Computed values

Q: What does LDA give for trigonal In2Ga3AuBi6 [P3m1, #156] (constrained to the In2Ga3AuSb6 lattice)?
A: The density of states within about 0.4 eV of the Fermi energy is 0.265 states/eV per atom.

Q: What does PBE give for Ba2SnTiO6 [P4/mmm]?
A: The atomic volume is 14.1 Å³ per atom.